Within PBEsol ΔSCF on r2SCAN+rVV10 geometries, a surface Al atom (bonded to 5 O; 0.7 Å below the adsorbate-free surface's top heavy atom) beside reacted InMe3 (split into CH3In (on O) and 2 × CH3 (on Al)) on bare α-Al2O3(0001) (coverage 0.73 per nm²) (remark: its lab check passed, but had no case like this; other products may be lower) is found to have an aluminum 2p3/2 core-electron binding energy shift (ΔCEBE) from the same level in the substrate of -0.13 eV.